With r2SCAN ΔSCF, we obtain for a Ga atom (with a share of the trapped electrons; neighbours O at 1.85, 1.90 and 1.95 Å; nearest metal In at 2.68 Å; 1.79 Å from the defect) at an O vacancy (charge 0; the missing O was bonded to 1 In, 1 Ga and 2 Zn; nearest metals Ga at 1.8 Å, In at 2.3 Å, Zn at 2.5 Å, Zn at 2.5 Å and Zn at 3.2 Å) in glassy InGaZnO4 (remark: not checked against measurements; a learned potential made the glass) a Ga 2p core-level shift (CLS) from the mean Ga binding energy in the pristine film of 0.09 eV.